{"compound": "half-Heusler YPdBi", "space_group": "F-43m", "system": "(210) surface", "method": "r²SCAN", "surface energy [J/m²]": 1.15}
{"compound": "rutile chromium dioxide", "system": "(001) surface", "method": "r²SCAN", "surface energy [J/m²]": 1.29}
{"compound": "TiTaB2", "space_group": "No. 109", "system": "(001) surface", "method": "r²SCAN", "surface energy [J/m²]": 3.16}
{"compound": "Ni2CrWO8", "space_group": "No. 51", "system": "(211) surface", "method": "r²SCAN", "surface energy [J/m²]": 0.57}